With rev-vdW-DF2, we obtain for a sheet of WO2F2 [Pmc21] (1 layer) a cleavage energy E_cl of 0.04 J/m².

With r2SCAN+D3(BJ), we obtain for a sheet of Sn2SSe3 [Cm] (1 layer) a cleavage energy E_cl of 0.29 J/m².